DFT results

Calculations on Ba_{Sr} in Nb₃O₆Sr (space group R3m) (1 in 7) with DFT-r2SCAN yield a substitutional energy of 0.15 eV. With optB86b-vdW, we obtain for Sb_{Si} (site 3 of 5) in Ge₅Si₅Sn₂ (space group Pm) (1 in 10) (remark: doubtful: it includes the strain energy of another functional's geometry) a substitutional energy of 0.55 eV. Calculations on P substituting for O (1-fold site) in Zn4SnSiO8 (space group F-43m) (1 in 32) with MACE-MPA-0 (machine-learned potential) yield a substitutional energy of 4.85 eV. With PET-OMat-S (machine-learned potential), we obtain for Sc substituting for Zr in Zr3Ge3N8 (space group R3) (1 in 6) a substitutional energy of 1.15 eV. Calculations on Sn_{Sb} (next to 2 Al and 2 Ga) in AlGa₃P₂Sb₂ (space group Cm) (1 in 8) with DFT-r2SCAN (remark: doubtful) yield a substitutional energy of 1.00 eV. With DFT-PBEsol, we obtain for O_{N} in B₃Ca₃LiMgN₆ (space group R-3m) (1 in 12) a substitutional energy of -1.52 eV. With DFT-PBEsol, we obtain for B substituting for S in SrSO3 (space group P21/m) (1 in 6) a substitutional energy of -0.64 eV. With DFT-PBE, we obtain for Ge substituting for Al in GaAlNP (space group R3m) (1 in 7) a substitutional energy of 1.08 eV. With MACE-MPA-0 (machine-learned potential), we obtain for Ge_{Ga} in AlAs₃Ga₂In₃P₃ (space group Cm) (1 in 8) a substitutional energy of 1.09 eV. With MACE-MPA-0 (machine-learned potential), we obtain for I_{S} (next to 3 Zr) in MoS₄Zr (space group P-6m2) (under -1.6% of biaxial strain in the (0001) plane, 1 in 16) (remark: doubtful: it includes the strain energy of another functional's geometry) a substitutional energy of 0.13 eV. With DFT-PBEsol, we obtain for Bi substituting for Mg (site 1 of 2) in Mg3Zn2O5 (space group I4/mmm) (1 in 15) a substitutional energy of 6.95 eV. Calculations on Sc_{Hf} in C15 HfW₂ (1 in 8) with DFT-PBE (remark: doubtful: it includes the strain energy of another functional's geometry) yield a substitutional energy of 0.68 eV.